Simulation summary

- tausonite (SrTiO3), Cr_{Ti} center, in the growth that favours it most, with chemical potentials relative to the elements of -3.37 eV for Cr and -7.14 eV for Ti: r2SCAN with HSE06 band edges (remark: not checked against measurements) defect formation energy ΔHD,q (q = +2, EF = EV) -2.22 eV, defect formation energy ΔHD,q (q = +1, EF = EV) -1.22 eV, defect formation energy ΔHD,q (q = 0, EF = EV) 0.07 eV, defect formation energy ΔHD,q (q = -1, EF = EV) 1.70 eV
- α-quartz SiO2 [P3_221, No. 154], N_{O}-C_{Si} complex, charge 0, C1 symmetry, local vibrational mode: the highest of 4, in a phonon gap: r2SCAN (remark: its lab check passed, but had no case like this) harmonic isotope shift ν(¹³C) − ν(¹²C) for substitution of the defect C atom -17.3 cm^-1, change in harmonic vibrational frequency on ¹⁸O labelling of one ¹⁶O lying 1.40 Å from the C of the defect -5.4 cm^-1